DFT results

CrSe3Sn (space group P21/m), 300 K
functional: r2SCAN+rVV10
median heat-carrier speed in the most thermally conductive direction: 1.7 km/s
median lifetime of the phonons responsible for heat conduction along the easiest heat-flow direction: 15 ps